Calculations on a N dopant on a Si site (N_Si) in β-moly disilicide (space group P6222) with r²SCAN yield a minimum N–Si interatomic distance in charge state -1 of 1.72 Å, a N dopant offset from the lattice site at q = -1 of 1.20 Å, a minimum N–Si interatomic distance in charge state -5 of 1.74 Å and a N dopant offset from the lattice site at q = -5 of 1.74 Å.
Calculations on N in an interstitial position (N_i) in elemental silicon-I with DD-RSH-CAM yield a minimum N–Si interatomic distance in charge state +1 of 1.70 Å, a minimum N–Si interatomic distance in charge state 0 of 1.72 Å and a minimum N–Si interatomic distance in charge state -1 of 1.64 Å.